Calculated properties

r2SCAN run on Ti3Co5 (P4/mmm, #123) finished: incompressibility = 165 GPa
SevenNet-l3i5 (machine-learned potential) run on BaNiSn2 (Cmcm, #63) finished: incompressibility = 48 GPa